Calculated properties

GeBiSbTe2Se2, ultrathin sheet
functional: PET-OMAD-S (machine-learned potential)
remark: doubtful: the cell and its end members may not have kept one structure
E_mix (reference: GeBiSbTe4 and GeBiSbSe4 sheets of the same type): 23.69 meV per atom